DFT results

## Hf₂AsP (No. 160), (11-20) facet, thickness t = 5.5 Å
DFT (PBEsol) results
work function: 4.23 eV

## FePdSb₄ (No. 14), (010) facet, thickness t = 12.7 Å
HSE06 hybrid DFT results
work function: 4.35 eV

## Zr₃ZnN (No. 63), (110) facet, thickness t = 9.5 Å
r2SCAN+rVV10 results
work function: 3.34 eV

## La₅IrGa₂ (No. 55), (010) facet, thickness t = 12.1 Å
r2SCAN+SOC results
work function: 2.64 eV

## YAuCuIn, slab cut parallel to the (110) plane, ~10 Å thick, outermost Au replaced by Pt
DFT-LDA results
work function: 3.60 eV

## CeOBiS2 (P4/nmm), (100) surface, 8.0 Å film
DFT (PBEsol) results
work function: 3.81 eV

## Ta3Al2C (P4132), (001) surface, 7.0 Å film
MS1 results
work function: 3.97 eV

## Y₂PtGa₂, slab cut parallel to the (010) plane, film thickness ~8 Å, plane indexed on the ordered lattice, Pb replacing the outermost Ga atoms
DFT (PBEsol) results
work function: 3.84 eV